Relaxed structures from a DFT study of these cases:
- an O vacancy with added 2 F near the interface of orthorhombic Hf0.5Zr0.5O2(100) on amorphous Al2O3
- an O vacancy near the interface of orthorhombic Hf0.5Zr0.5O2(100) on amorphous Al2O3

They can include metastable forms and reference structures, such as a clean host or a free molecule. Learned potentials proposed many of the starting structures, and made any amorphous part.

A periodic cell (Al54F2Hf25O180Zr25), relaxed in r2SCAN:
286
Lattice="11.3069 0 0 0.0483 11.343 0 0 0 24.4208" pbc="T T T"
O 6.202 1.593 0.088
O 7.112 3.968 0.052
O 3.615 8.185 0.105
O 7.504 8.716 0.123
O 4.491 10.77 0.091
O 1.392 3.415 0.17
O 4.692 4.486 0.218
O 8.62 6.129 0.153
O 10.079 10.091 0.371
O 8.97 2.177 0.478
O 11.128 6.459 0.511
O 1.822 10.992 0.51
Zr 6.429 11.094 0.945
Zr 1.917 1.654 1.141
Zr 8.869 4.26 1.149
Zr 4.143 6.391 1.054
Zr 11.102 8.334 1.228
Hf 1.076 5.075 1.419
Hf 9.876 0.623 1.542
Hf 5.546 3.042 1.454
Hf 7.547 7.218 1.503
Hf 3.257 9.733 1.46
O 3.795 1.82 1.792
O 8.179 10.949 1.956
O 10.658 4.032 2.061
O 1.557 8.589 2.055
O 5.936 6.159 2.225
O 9.45 7.919 2.409
O 0.42 1.133 2.491
O 2.804 5.633 2.523
O 5.099 10.206 2.459
O 7.32 3.407 2.555
O 6.074 1.212 2.69
O 3.876 7.994 2.721
O 1.64 3.392 2.776
O 8.377 5.672 2.789
O 10.59 10.264 2.839
O 0.385 6.395 3.095
O 7.107 8.54 3.099
O 2.651 10.938 3.112
O 9.402 1.761 3.207
O 4.885 3.93 3.214
Zr 4.363 0.636 3.719
Zr 8.821 9.655 3.705
Zr 11.159 2.887 3.781
Zr 2.127 7.424 3.786
Zr 6.601 5.123 3.866
Hf 7.566 1.843 4.067
Hf 3.081 4.079 4.11
Hf 9.894 6.362 4.07
Hf 5.341 8.649 4.082
Hf 0.812 10.894 4.091
O 3.181 2.014 4.615
O 0.952 8.855 4.63
O 7.727 11.114 4.604
O 10.013 4.332 4.651
O 5.452 6.609 4.692
O 0.156 1.273 5.128
O 2.424 5.818 5.125
O 9.23 8.088 5.083
O 4.697 10.383 5.098
O 6.948 3.526 5.181
O 5.81 1.299 5.353
O 1.323 3.543 5.4
O 8.11 5.823 5.38
O 3.566 8.122 5.37
O 10.371 10.367 5.411
O 8.851 2.014 5.82
O 4.357 4.283 5.835
O 11.14 6.553 5.807
O 6.646 8.84 5.789
O 2.093 11.072 5.83
Zr 1.965 1.781 6.408
Zr 8.772 4.077 6.42
Zr 4.239 6.36 6.407
Zr 11.019 8.623 6.393
Zr 6.529 10.898 6.374
Hf 9.994 0.612 6.718
Hf 5.508 2.868 6.736
Hf 0.979 5.132 6.724
Hf 7.788 7.41 6.705
Hf 3.267 9.689 6.73
O 3.806 1.688 7.281
O 10.609 3.962 7.294
O 6.096 6.259 7.251
O 1.552 8.559 7.271
O 8.335 10.812 7.292
O 0.477 1.089 7.738
O 7.277 3.402 7.749
O 2.752 5.645 7.713
O 5.061 10.193 7.742
O 9.548 7.929 7.761
O 6.179 1.141 8.013
O 1.647 3.371 8.048
O 8.472 5.661 8.001
O 3.915 7.944 7.988
O 10.649 10.185 8.003
O 7.196 8.512 8.433
O 9.439 1.761 8.476
O 4.914 3.957 8.487
O 0.398 6.239 8.454
O 2.701 10.776 8.52
Zr 4.429 0.56 9.031
Zr 6.64 5.156 9.025
Zr 2.131 7.359 9.005
Zr 11.156 2.853 9.076
Zr 8.872 9.687 9.073
Hf 0.815 10.791 9.275
Hf 7.639 1.875 9.384
Hf 3.117 3.979 9.384
Hf 9.917 6.375 9.372
Hf 5.413 8.559 9.353
O 5.391 6.549 9.832
O 0.852 8.724 9.835
O 3.203 1.928 9.929
O 7.749 11.189 9.93
O 10.088 4.354 10.002
O 0.23 1.177 10.318
O 7.099 3.599 10.315
O 2.475 5.709 10.256
O 9.336 8.098 10.421
O 4.835 10.267 10.381
O 8.084 5.894 10.565
O 10.293 10.434 10.622
O 5.798 1.39 10.684
O 1.335 3.447 10.722
O 3.506 8.081 10.662
O 6.846 8.908 10.996
O 8.91 2.005 11.168
O 4.482 4.266 11.197
O 11.154 6.584 11.213
O 1.811 10.689 11.185
Zr 1.956 1.427 11.555
Zr 4.127 6.292 11.633
Zr 11.098 8.766 11.639
Zr 6.587 10.908 11.605
Zr 8.637 4.155 11.668
Hf 0.838 5.015 11.905
F 3.782 0.278 12.048
Hf 7.901 7.427 11.965
Hf 3.312 9.597 12.057
Hf 10.054 0.622 12.163
Hf 5.277 2.713 12.24
O 5.941 6.812 12.357
O 3.254 2.44 12.686
O 10.464 4.107 12.663
O 8.453 10.707 12.689
O 2.391 5.919 12.758
O 1.514 8.516 12.832
O 0.429 1.649 12.939
O 7.073 3.365 12.966
F 5.291 9.738 13.033
O 8.338 5.71 13.133
O 9.663 8.107 13.124
O 11.12 10.351 13.15
O 6.081 0.856 13.222
O 3.867 7.733 13.428
O 7.356 8.296 13.832
O 9.432 1.972 13.923
Al 5.65 7.69 13.942
Al 10.972 2.98 13.971
O 1.303 3.97 13.974
O 2.926 10.326 13.982
Al 2.15 7.161 14.072
Al 8.664 9.538 14.063
Al 2.84 3.06 14.241
Al 1.203 9.886 14.228
O 4.464 3.777 14.275
Al 7.903 2.708 14.363
O 0.304 6.428 14.523
Al 10.147 7.374 14.738
Al 7.707 5.705 14.772
O 5.953 6.078 14.845
Al 6.351 0.335 14.87
Al 4.079 9.883 15.238
Al 4.494 5.174 15.273
O 1.654 8.422 15.34
O 7.742 10.557 15.259
O 8.082 4.111 15.447
Al 0.898 5.008 15.45
O 2.781 5.833 15.392
O 10.027 9.069 15.401
O 6.959 1.816 15.507
O 2.264 2.115 15.504
O 5.244 8.535 15.493
O 10.773 3.876 15.635
O 0.79 10.97 15.657
O 8.904 6.613 15.752
O 5.006 11.294 15.832
Al 1.61 0.95 16.524
Al 10.987 9.989 16.594
Al 9.349 3.958 16.708
O 3.173 9.954 16.728
O 4.44 4.897 17.016
Al 6.108 8.16 17.028
Al 2.154 8.621 17.037
Al 8.181 10.31 16.953
Al 7.3 1.992 17.202
O 9.045 2.308 17.337
O 1.156 5.256 17.252
O 7.844 8.633 17.329
O 9.776 10.908 17.431
Al 2.915 5.671 17.507
O 6.628 6.471 17.454
Al 4.313 11.072 17.564
O 7.245 0.292 17.742
Al 8.541 6.888 17.683
O 0.416 1.377 17.776
O 3.098 7.388 17.808
O 0.658 9.181 17.836
O 2.791 0.766 17.853
O 6.424 3.218 17.941
O 5.351 9.45 17.941
Al 5.94 4.864 17.95
O 8.953 5.081 18.01
Al 10.058 1.165 18.293
O 10.305 7.155 18.283
Al 0.207 5.875 18.622
O 5.045 0.323 19.052
Al 1.619 1.131 19.181
O 3.09 5.37 19.332
Al 11.311 8.352 19.326
Al 6.886 0.128 19.467
O 1.202 7.035 19.497
Al 4.999 9.243 19.628
O 1.663 2.883 19.75
O 5.839 4.957 19.707
O 7.966 6.83 19.734
O 10.197 2.162 19.806
O 10.838 4.769 19.802
Al 3.051 7.261 19.788
O 3.214 9.231 19.85
O 8.812 0.221 19.931
O 4.986 7.505 19.884
Al 9.025 5.162 19.972
O 0.512 11.211 19.978
O 9.796 8.931 20.146
O 4.44 2.849 20.348
O 8.102 3.728 20.328
Al 3.048 3.902 20.261
O 6.82 1.637 20.381
Al 0.081 3.242 20.437
Al 6.295 6.479 20.361
O 6.432 10.037 20.361
O 2.732 0.574 20.514
Al 4.41 1.102 20.482
Al 6.265 3.387 20.485
Al 8.599 2.015 20.64
Al 10.244 10.613 20.664
Al 2.038 10.266 20.751
O 0.798 8.969 20.977
Al 8.89 7.716 21.16
O 9.302 6.011 21.582
O 3.021 7.194 21.804
O 4.987 0.307 21.977
O 2.515 4.314 21.95
O 0.221 2.777 22.136
O 6.406 6.269 22.094
O 7.728 8.722 22.054
Al 6.314 10.316 22.114
O 6.227 3.521 22.294
O 8.742 2.07 22.403
O 0.458 6.363 22.437
Al 0.267 8.121 22.413
O 2.768 10.118 22.419
O 10.277 10.602 22.411
O 5.283 8.91 22.548
Al 2.12 5.919 22.651
Al 3.58 8.574 22.805
Al 1.796 2.997 22.927
O 9.862 8.011 22.901
Al 3.631 0.147 23.129
Al 6.575 7.799 23.125
Al 10.053 6.01 23.301
O 2.738 1.618 23.39
Al 7.297 2.493 23.403
Al 10.187 2.476 23.423
Al 6.049 4.984 23.411
Al 8.841 9.603 23.413
O 7.437 10.895 23.375
O 10.032 4.232 23.773
O 0.817 8.95 23.826
Al 0.251 10.692 23.816
O 11.151 1.109 24.234
O 5.92 6.698 24.345
O 2.413 5.848 24.377

A periodic cell (Al54F2Hf25O180Zr25, charge +1, net moment 1 μB), relaxed in r2SCAN:
286
Lattice="11.3069 0 0 0.0483 11.343 0 0 0 24.4208" pbc="T T T"
O 7.126 3.984 0.039
O 6.213 1.605 0.087
O 3.622 8.198 0.101
O 7.485 8.755 0.142
O 4.502 10.779 0.087
O 1.412 3.438 0.169
O 4.7 4.498 0.214
O 8.645 6.145 0.211
O 10.086 10.134 0.368
O 8.976 2.186 0.476
O 11.154 6.503 0.532
O 1.837 11.014 0.512
Zr 6.441 11.102 0.942
Zr 1.925 1.677 1.138
Zr 4.152 6.403 1.051
Zr 8.865 4.263 1.173
Zr 11.107 8.392 1.232
Hf 5.55 3.051 1.448
Hf 1.085 5.09 1.425
Hf 9.886 0.648 1.54
Hf 7.545 7.24 1.512
Hf 3.268 9.748 1.46
O 3.804 1.831 1.794
O 8.19 10.968 1.964
O 10.664 4.059 2.078
O 1.565 8.611 2.058
O 5.934 6.177 2.232
O 9.46 7.937 2.411
O 0.429 1.149 2.493
O 2.815 5.648 2.523
O 5.107 10.221 2.464
O 7.32 3.418 2.555
O 6.082 1.222 2.69
O 3.882 8.009 2.721
O 1.649 3.406 2.776
O 8.373 5.686 2.807
O 10.609 10.268 2.829
O 0.399 6.401 3.112
O 7.116 8.556 3.115
O 2.663 10.95 3.116
O 9.409 1.781 3.208
O 4.891 3.939 3.213
Zr 4.371 0.652 3.716
Zr 8.832 9.672 3.702
Zr 11.167 2.905 3.781
Zr 2.134 7.437 3.784
Zr 6.598 5.138 3.868
Hf 7.571 1.852 4.064
Hf 3.089 4.094 4.107
Hf 9.898 6.378 4.065
Hf 5.343 8.668 4.083
Hf 0.825 10.909 4.085
O 3.187 2.028 4.617
O 0.963 8.87 4.634
O 7.732 11.127 4.612
O 10.019 4.348 4.658
O 5.457 6.629 4.695
O 0.166 1.286 5.126
O 2.433 5.833 5.13
O 9.235 8.103 5.083
O 4.704 10.401 5.117
O 6.957 3.538 5.185
O 5.816 1.314 5.357
O 1.328 3.559 5.4
O 8.109 5.84 5.379
O 3.571 8.137 5.374
O 10.376 10.38 5.401
O 8.86 2.028 5.817
O 4.368 4.299 5.834
O 11.145 6.571 5.81
O 6.639 8.858 5.8
O 2.102 11.084 5.83
Zr 1.975 1.793 6.399
Zr 8.773 4.095 6.404
Zr 4.249 6.375 6.404
Zr 11.033 8.638 6.381
Zr 6.532 10.911 6.375
Hf 10.004 0.624 6.7
Hf 5.519 2.884 6.733
Hf 0.988 5.152 6.714
Hf 7.786 7.429 6.697
Hf 3.279 9.704 6.732
O 6.104 6.264 7.246
O 3.814 1.716 7.284
O 10.612 3.988 7.291
O 1.562 8.576 7.285
O 8.351 10.813 7.282
O 0.479 1.109 7.733
O 2.76 5.654 7.717
O 7.289 3.414 7.763
O 9.55 7.953 7.752
O 5.074 10.202 7.789
O 6.183 1.154 8.016
O 1.643 3.385 8.045
O 8.48 5.677 7.98
O 3.924 7.958 7.999
O 10.688 10.198 8
O 7.191 8.514 8.444
O 9.433 1.771 8.463
O 4.927 3.983 8.485
O 0.405 6.286 8.451
O 2.71 10.813 8.498
Zr 4.424 0.586 9.027
Zr 11.133 2.871 9.039
Zr 6.654 5.174 9.009
Zr 2.144 7.381 9.001
Zr 8.89 9.7 9.04
Hf 3.125 4.018 9.347
Hf 9.909 6.386 9.343
Hf 0.841 10.83 9.273
Hf 7.635 1.891 9.383
Hf 5.41 8.592 9.384
O 5.399 6.55 9.829
O 3.235 1.976 9.929
O 0.974 8.822 9.913
O 7.761 11.191 9.916
O 10.077 4.362 9.979
O 0.215 1.192 10.307
O 7.045 3.602 10.349
O 2.472 5.73 10.252
O 9.33 8.112 10.399
O 8.092 5.891 10.537
O 4.767 10.347 10.49
O 10.328 10.434 10.598
O 5.791 1.368 10.693
O 1.332 3.489 10.713
O 3.55 8.063 10.664
O 6.808 8.908 10.993
O 8.905 2.009 11.149
O 4.383 4.218 11.23
O 11.156 6.61 11.18
O 2.121 10.923 11.195
Zr 1.916 1.589 11.509
Zr 8.651 4.162 11.65
Zr 4.143 6.265 11.64
Zr 11.075 8.758 11.627
Zr 6.632 10.906 11.607
Hf 0.853 5.067 11.9
Hf 7.902 7.419 11.945
Hf 3.336 9.542 12.044
Hf 10.059 0.619 12.143
Hf 5.348 2.724 12.22
O 5.946 6.78 12.359
O 10.491 4.109 12.635
O 2.404 5.963 12.744
O 8.489 10.69 12.678
O 3.451 1.946 12.775
O 1.551 8.547 12.779
O 0.442 1.62 12.923
O 7.119 3.344 12.97
F 5.242 9.808 12.961
O 8.325 5.697 13.097
O 9.681 8.085 13.093
O 11.173 10.361 13.08
O 6.075 0.83 13.205
O 3.889 7.745 13.447
O 1.426 3.896 13.841
O 7.361 8.306 13.755
O 9.468 1.937 13.881
Al 11.025 2.954 13.903
Al 5.675 7.665 13.95
O 2.97 10.384 13.925
O 4.435 3.8 14.145
Al 2.166 7.173 14.067
Al 8.648 9.525 14.072
Al 2.914 2.897 14.183
Al 1.236 9.938 14.181
Al 7.957 2.677 14.348
O 0.351 6.37 14.462
Al 10.216 7.374 14.686
Al 7.73 5.669 14.76
Al 6.338 0.341 14.874
O 5.964 6.048 14.855
Al 4.131 9.907 15.195
O 7.729 10.561 15.245
Al 4.491 5.121 15.286
O 1.601 8.45 15.286
O 10.035 9.08 15.338
O 8.193 4.083 15.408
Al 1.014 4.94 15.396
O 2.79 5.837 15.396
O 5.394 8.68 15.386
O 6.962 1.833 15.482
O 2.278 2.14 15.539
O 10.911 3.765 15.529
O 8.934 6.64 15.642
O 0.795 10.986 15.626
O 4.924 0.013 15.829
Al 1.589 0.964 16.528
Al 10.926 10.044 16.545
Al 9.51 3.842 16.598
O 3.23 9.861 16.692
O 4.383 4.66 17.002
F 4.518 7.066 17.049
Al 6.003 8.032 17.006
Al 2.03 8.706 16.988
Al 8.09 10.253 16.956
Al 7.332 1.981 17.177
O 1.149 5.205 17.217
O 9.079 2.262 17.289
O 7.778 8.558 17.273
O 6.847 6.269 17.42
O 9.696 10.889 17.402
Al 2.937 5.7 17.502
Al 8.61 6.861 17.514
Al 4.319 11.039 17.557
O 7.214 0.291 17.727
O 2.751 0.68 17.849
O 0.384 1.345 17.78
O 9.497 5.102 17.785
O 0.601 9.3 17.826
Al 5.917 4.801 17.923
O 5.394 9.469 17.924
O 6.501 3.188 17.988
O 2.525 7.402 18.029
O 10.275 7.311 18.164
Al 10.024 1.119 18.326
Al 11.19 5.756 18.395
O 5.023 0.324 19.06
Al 1.593 1.132 19.179
O 3.153 5.43 19.343
Al 11.26 8.372 19.266
Al 6.857 0.157 19.448
O 1.071 6.913 19.45
Al 5.043 9.256 19.61
O 1.659 2.915 19.718
O 5.817 4.944 19.687
O 10.209 2.219 19.786
O 8.042 6.733 19.82
O 5.025 7.507 19.839
O 8.86 0.26 19.874
O 10.805 4.87 19.935
Al 3.084 7.266 19.878
O 3.261 9.227 19.889
O 0.503 11.201 19.991
Al 3.054 3.932 20.236
O 9.794 8.926 20.194
O 4.429 2.85 20.337
O 8.103 3.758 20.317
Al 9.042 5.194 20.266
Al 6.314 6.451 20.342
O 6.85 1.645 20.387
Al 0.09 3.296 20.436
O 6.466 10.059 20.36
O 2.704 0.586 20.514
Al 4.376 1.106 20.481
Al 6.254 3.381 20.464
Al 8.621 2.046 20.63
Al 2.04 10.263 20.739
Al 10.237 10.626 20.665
O 0.838 8.907 20.919
Al 8.893 7.73 21.235
O 9.247 6.036 21.794
O 3.025 7.201 21.801
O 2.512 4.337 21.933
O 4.975 0.319 21.97
O 0.231 2.805 22.132
O 6.359 6.282 22.086
O 7.715 8.734 22.077
Al 6.311 10.339 22.11
O 6.234 3.527 22.28
O 8.764 2.11 22.395
O 0.458 6.405 22.447
Al 0.263 8.163 22.406
O 2.751 10.136 22.419
O 10.3 10.628 22.405
O 5.274 8.931 22.535
Al 2.112 5.929 22.658
Al 3.573 8.599 22.805
Al 1.808 3.016 22.921
O 9.871 8.074 22.94
Al 3.628 0.16 23.133
Al 6.552 7.814 23.124
O 2.748 1.638 23.389
Al 7.305 2.504 23.394
Al 10.205 2.505 23.428
Al 6.049 4.989 23.399
Al 10.09 6.042 23.412
Al 8.836 9.632 23.43
O 7.445 10.923 23.364
O 10.074 4.251 23.825
O 0.83 8.985 23.819
Al 0.267 10.728 23.809
O 11.171 1.14 24.236
O 2.42 5.864 24.376
O 5.94 6.707 24.353

A periodic cell (Al54F2Hf25O180Zr25, charge +2), relaxed in r2SCAN:
286
Lattice="11.3069 0 0 0.0483 11.343 0 0 0 24.4208" pbc="T T T"
O 6.217 1.606 0.091
O 7.136 3.988 0.058
O 3.639 8.198 0.127
O 7.514 8.746 0.135
O 4.512 10.761 0.079
O 1.427 3.447 0.16
O 4.71 4.5 0.217
O 8.658 6.149 0.205
O 8.96 2.184 0.445
O 10.106 10.136 0.362
O 11.169 6.509 0.52
O 1.858 11.024 0.495
Zr 6.44 11.116 0.964
Zr 1.929 1.689 1.139
Zr 4.169 6.402 1.071
Zr 8.873 4.27 1.177
Zr 11.117 8.394 1.236
Hf 1.095 5.094 1.433
Hf 9.889 0.653 1.536
Hf 5.555 3.054 1.452
Hf 7.56 7.244 1.518
Hf 3.274 9.755 1.476
O 3.809 1.827 1.789
O 8.199 10.968 1.957
O 10.674 4.051 2.067
O 1.569 8.62 2.061
O 5.947 6.185 2.236
O 9.469 7.94 2.41
O 0.432 1.151 2.485
O 2.82 5.651 2.534
O 5.109 10.228 2.469
O 7.326 3.421 2.561
O 6.086 1.224 2.692
O 3.885 8.014 2.732
O 1.655 3.406 2.772
O 8.381 5.688 2.804
O 10.61 10.276 2.824
O 0.401 6.404 3.106
O 7.119 8.562 3.114
O 2.663 10.955 3.118
O 9.409 1.786 3.196
O 4.892 3.944 3.212
Zr 4.373 0.655 3.724
Zr 8.838 9.676 3.706
Zr 11.171 2.905 3.781
Zr 2.137 7.438 3.791
Zr 6.604 5.138 3.871
Hf 7.574 1.855 4.068
Hf 3.092 4.095 4.112
Hf 9.903 6.379 4.069
Hf 5.349 8.665 4.091
Hf 0.825 10.908 4.085
O 3.186 2.03 4.618
O 0.959 8.869 4.634
O 7.731 11.128 4.612
O 10.018 4.347 4.653
O 5.458 6.627 4.699
O 0.164 1.284 5.122
O 2.43 5.833 5.134
O 9.232 8.103 5.083
O 4.703 10.4 5.12
O 6.954 3.538 5.188
O 5.815 1.314 5.355
O 1.324 3.558 5.396
O 8.109 5.839 5.379
O 3.57 8.136 5.379
O 10.371 10.379 5.397
O 8.861 2.028 5.813
O 4.364 4.298 5.836
O 11.144 6.57 5.809
O 6.637 8.857 5.805
O 2.098 11.082 5.832
Zr 1.969 1.792 6.398
Zr 8.768 4.093 6.404
Zr 4.243 6.373 6.407
Zr 11.027 8.636 6.379
Zr 6.527 10.911 6.376
Hf 9.999 0.621 6.698
Hf 5.515 2.882 6.733
Hf 0.983 5.148 6.714
Hf 7.78 7.425 6.7
Hf 3.274 9.701 6.734
O 3.809 1.71 7.285
O 10.606 3.984 7.29
O 6.098 6.263 7.25
O 1.555 8.574 7.286
O 8.346 10.81 7.282
O 0.472 1.105 7.731
O 2.753 5.65 7.721
O 7.284 3.41 7.764
O 9.544 7.95 7.754
O 5.069 10.198 7.795
O 6.177 1.149 8.012
O 1.636 3.38 8.04
O 8.472 5.673 7.982
O 3.915 7.953 8.003
O 10.683 10.194 7.995
O 9.424 1.764 8.463
O 4.92 3.978 8.486
O 0.395 6.281 8.451
O 7.184 8.508 8.455
O 2.703 10.806 8.503
Zr 4.416 0.583 9.023
Zr 11.124 2.865 9.034
Zr 6.644 5.168 9.008
Zr 2.131 7.378 8.999
Zr 8.886 9.696 9.033
Hf 3.114 4.014 9.342
Hf 9.898 6.382 9.341
Hf 0.832 10.821 9.27
Hf 7.626 1.883 9.379
Hf 5.399 8.586 9.384
O 5.387 6.545 9.835
O 3.224 1.971 9.927
O 0.955 8.814 9.913
O 7.748 11.178 9.919
O 10.065 4.356 9.978
O 0.2 1.182 10.305
O 7.029 3.592 10.349
O 2.453 5.724 10.254
O 9.308 8.106 10.403
O 8.078 5.883 10.54
O 4.752 10.342 10.507
O 10.313 10.427 10.596
O 5.78 1.359 10.682
O 1.318 3.48 10.704
O 3.534 8.06 10.668
O 6.772 8.892 11.017
O 8.891 2.002 11.15
O 4.361 4.213 11.228
O 11.142 6.606 11.182
O 2.106 10.911 11.204
Zr 1.902 1.58 11.498
Zr 8.642 4.154 11.645
Zr 4.13 6.259 11.632
Zr 11.056 8.749 11.622
Zr 6.619 10.898 11.605
Hf 0.845 5.061 11.884
Hf 7.882 7.407 11.945
Hf 3.339 9.543 12.044
Hf 10.044 0.61 12.135
Hf 5.338 2.716 12.197
O 5.932 6.74 12.376
O 10.486 4.106 12.629
O 2.391 5.953 12.749
O 8.47 10.681 12.683
O 3.439 1.924 12.764
O 1.536 8.542 12.781
O 0.428 1.611 12.922
O 7.099 3.349 12.962
F 5.235 9.819 13.014
O 8.33 5.692 13.101
O 9.654 8.079 13.094
O 11.152 10.354 13.078
O 6.065 0.84 13.196
O 3.876 7.747 13.444
O 1.421 3.885 13.839
O 7.331 8.282 13.773
O 9.45 1.935 13.882
Al 11.007 2.947 13.892
O 2.957 10.368 13.94
Al 2.152 7.176 14.049
Al 5.656 7.629 13.961
O 4.422 3.766 14.139
Al 8.612 9.512 14.069
Al 2.9 2.869 14.169
Al 1.221 9.933 14.156
Al 7.928 2.663 14.332
O 0.336 6.368 14.479
Al 10.184 7.362 14.681
Al 7.719 5.661 14.751
Al 6.305 0.334 14.86
O 5.949 6.018 14.878
Al 4.113 9.854 15.198
O 7.68 10.541 15.244
Al 4.485 5.077 15.268
O 1.58 8.443 15.278
O 10.002 9.077 15.332
O 8.168 4.071 15.398
Al 1.015 4.925 15.372
O 2.805 5.847 15.409
O 5.332 8.582 15.436
O 6.935 1.821 15.476
O 10.902 3.762 15.525
O 2.279 2.152 15.556
O 0.796 10.986 15.613
O 8.906 6.635 15.663
O 4.953 11.309 15.825
Al 1.586 0.964 16.524
Al 10.872 10.091 16.498
Al 9.487 3.831 16.569
O 3.239 9.798 16.728
O 4.39 4.672 17.004
Al 5.958 8.005 17.049
Al 1.95 8.748 16.958
Al 8.044 10.254 16.956
Al 7.319 1.983 17.163
O 1.166 5.194 17.199
O 9.066 2.265 17.282
F 4.319 7.12 17.263
O 7.757 8.557 17.294
O 9.652 10.915 17.377
Al 2.965 5.707 17.478
O 6.772 6.305 17.45
Al 8.568 6.883 17.54
Al 4.321 11.016 17.559
O 7.181 0.302 17.729
O 2.753 0.654 17.84
O 0.383 1.323 17.785
O 9.476 5.093 17.764
O 0.538 9.34 17.789
Al 5.909 4.797 17.942
O 5.41 9.47 17.934
O 6.504 3.198 17.977
O 2.272 7.38 18.129
O 10.262 7.299 18.197
Al 10.012 1.136 18.32
Al 11.145 5.725 18.291
O 5.012 0.263 19.103
O 1.224 7.047 19.111
Al 1.6 1.121 19.177
Al 11.215 8.445 19.231
O 3.184 5.5 19.365
Al 6.883 0.19 19.459
Al 5.109 9.334 19.633
O 1.698 2.928 19.695
O 5.819 4.956 19.707
O 8.891 0.313 19.844
O 10.237 2.272 19.765
O 8.095 6.738 19.787
O 10.885 4.935 19.892
O 5.146 7.56 19.881
O 3.313 9.183 19.898
Al 3.326 7.278 20.01
O 0.519 11.16 19.991
Al 3.082 3.954 20.235
Al 9.1 5.214 20.249
O 9.783 8.976 20.183
O 4.444 2.854 20.332
O 8.128 3.801 20.309
O 6.874 1.679 20.374
Al 0.132 3.333 20.414
Al 6.398 6.444 20.356
O 6.542 10.094 20.384
O 2.705 0.563 20.504
Al 4.369 1.108 20.497
Al 6.271 3.397 20.497
Al 8.648 2.095 20.618
Al 2.052 10.225 20.731
Al 10.23 10.668 20.67
O 0.866 8.813 20.861
Al 8.931 7.751 21.245
O 9.298 6.05 21.774
O 3.103 7.188 21.842
O 2.542 4.348 21.927
O 4.978 0.316 21.974
O 0.253 2.834 22.11
O 6.42 6.274 22.093
O 7.739 8.731 22.078
Al 6.334 10.358 22.133
O 6.266 3.525 22.298
O 8.791 2.121 22.376
O 0.5 6.404 22.433
Al 0.292 8.157 22.402
O 2.765 10.117 22.403
O 10.33 10.635 22.398
O 5.304 8.935 22.536
Al 2.144 5.925 22.684
Al 1.826 3.025 22.916
O 9.899 8.081 22.922
Al 3.613 8.614 22.851
Al 3.625 0.155 23.142
Al 6.583 7.813 23.13
O 2.757 1.641 23.37
Al 7.356 2.496 23.432
Al 10.226 2.515 23.415
Al 6.07 4.989 23.415
Al 10.11 6.042 23.415
Al 8.85 9.634 23.441
O 7.472 10.932 23.374
O 10.084 4.254 23.819
O 0.852 8.99 23.807
Al 0.286 10.736 23.811
O 11.181 1.153 24.231
O 5.944 6.71 24.349
O 2.436 5.868 24.394
